| Crystal | Space group | Case | Method | Remark | Result |
|---|---|---|---|---|---|
| In-Ga-O in the amorphous phase (In:Ga at. ratio 2:1) | - | O atom (bonded to 2 In and 1 Ga; 2.87 Å from the defect) at an O vacancy (charge +2; the missing O was bonded to 3 In; nearest metals In at 2.3 Å, In at 2.6 Å, Ga at 2.9 Å, In at 3.3 Å and Ga at 3.4 Å) | HSE06 on r2SCAN geometries | such values missed their lab check; a learned potential made the glass | C_Q(¹⁷O) 4.85 MHz |
| a-In–Ga–Zn–O with cation ratio In:Ga:Zn = 3:1:1 | - | O atom (bonded to 3 In and 1 Zn; 2.87 Å from the defect) at interstitial H (charge +1; as a hydroxyl; nearest metals Zn at 2.3 Å, In at 2.6 Å, In at 2.6 Å, In at 2.6 Å and In at 3.0 Å) | LAK on r2SCAN geometries | such values missed their lab check; a learned potential made the glass; the structure isn't a minimum in HSE06; includes a lasting rearrangement of the glass | C_Q(¹⁷O) 1.24 MHz |
| O vacancy at the 180° domain boundary on the (010) plane in polar Pca2₁ HfO2 | - | with the tetragonal pattern reversed and the polar layers in register, which is locally Pbca, at -2% biaxial strain across the polar axis, charge +2, defect at (0.25, 0.75, 0.25) of the non-polar parent's cell, 3-fold O site, one defect per 52 Å² of wall | HSE06 on r2SCAN+rVV10 geometries | not checked against measurements; uncorrected for its images' field, which can attract the wall | defect-to-DW binding energy (positive means attraction) -0.003 eV; energy difference between the two domains (absolute value) 0.002 eV |
| α-cristobalite SiO2(101) surface with 4.9 single silanol groups/nm² | - | reaction O-TaCl4* + H2 → O-TaHCl3* + HCl (co-reactant's ligand exchange; following O-H* + TaCl5 → O-TaCl4* + HCl; the grafted Ta is bonded to one O and one OH of the surface), 1.63 nm² surface cell | r2SCAN+rVV10 | this method missed its lab check on barriers | energy barrier relative to the adsorbed reactants 1.36 eV; ΔE‡ relative to separated reactants 1.27 eV; reverse barrier from the adsorbed products 0.10 eV; largest energy rise from any state to any later state along the reaction coordinate, including product desorption 1.56 eV |
| Al0.25Ga0.75N coherently grown on (0001)-oriented GaN | - | Ga atom (bonded to 3 N at 1.95 to 2.00 Å; 1.9 Å from the defect's centre; 0.9 Å into the GaN from the interface at the Ga face (0001) of GaN) at an N vacancy (charge 0; spin moment 1 μB; 1.6 Å into the GaN from the interface at the Ga face (0001) of GaN) in a stack | PBEsol ΔSCF on HSE06 geometries | atoms' shifts narrowly missed their lab check; one small model of the interface; the alloy is an ordered stand-in; the mean of any spin-split line | EB(Ga 2p, with defect) − EB(Ga 2p, same atom without defect) -0.22 eV |
| 4H-SiC | P63mc | S on C's site next to interstitial N, 4H polytype, charge 0, spin 1/2, on the hexagonal site of C, about C1 symmetry, nucleus: C with 4 Si at 1.88 to 1.89 Å, 3.58 Å from the atom with the most spin | DD-PBE0 on HSE06 geometries | this charge is never the stable one | ¹³C Fermi contact term a 28.6 MHz; dipolar ¹³C hyperfine coupling constant T (A∥ = a_iso + 2T) 0.17 MHz; Voronoi spin population of the atom 0.005 electrons |
| monoclinic ZrO2 | - | complex of a substitutional Cl impurity at the O site and a substitutional Y impurity at the Zr site, charge -1, spin 1/2, on the O site with 3 Zr at a mean 2.09 Å, about C1 symmetry, nucleus: O with 4 Zr at 2.15 to 2.29 Å, 3.76 Å from the atom with the most spin | hybrid DFT (HSE06) | - | ¹⁷O A_iso -0.72 MHz; electron–nuclear dipolar coupling constant T for ¹⁷O (A∥ = A_iso + 2T) -2.34 MHz; ¹⁷O NQCC -0.48 MHz; quadrupolar asymmetry parameter ηQ 0.75; Voronoi spin population of the atom 0.023 electrons; PAW-sphere p spin population of the atom 0.008 electrons |
| ZnTe | - | substitutional Ge impurity at the Zn site, zero net charge | HSE06 (partly with r2SCAN force constants) + T-matrix and Boltzmann transport | the same calculation in r2SCAN missed its lab check; from a small supercell, whose images affect the defect strongly | phononic thermal conductivity at room temperature with 1 × 10¹⁷ defects per cubic centimeter 17.7 W m⁻¹ K⁻¹; kL (300 K, defect conc. 1e18 cm⁻³) 16.2 W m⁻¹ K⁻¹; lattice thermal conductivity at room temperature for a defect concentration of 1 × 10¹⁹ cm⁻³ 12.1 W m⁻¹ K⁻¹; 300 K lattice thermal conductivity at a defect density of 1E20 cm-3 7.33 W m⁻¹ K⁻¹; lattice thermal conductivity κL (300 K, 1e21 defects/cm³) 3.13 W m⁻¹ K⁻¹ |